crystal  case  method  remark  impurity segregation energy from substitutional solution in bulk molybdenum, energetically most favourable site (negative if bound) [eV]
Si at the Σ9 (114)[1-10] symmetric tilt grain boundary in bcc Mo  one solute atom per 0.84 nm²  RPBE  the same calculation in r2SCAN missed its lab check  -1.18